Computed values

Crystal  Symmetry  System  Theory  Remark  Defect formation energy [eV]
CrMnYSi2  #119  neutral Cr vacancy, 25-atom cell, from the pure elements  HSE06  doubtful: it includes the strain energy of another functional's geometry  1.56
RuGa2Al6  P31m  neutral N interstitial, 27-atom cell, from the pure elements  HSE06  doubtful: it includes the strain energy of another functional's geometry  -0.28